{"compound": "C on Si's site near the interface of SiO2 on Si(001)", "system": "3.8 Å into the Si from interface 1", "method": "TASK", "remark": "one site in one model; shallow levels aren't counted", "q for all E_F within the Si band gap [e]": 0.00}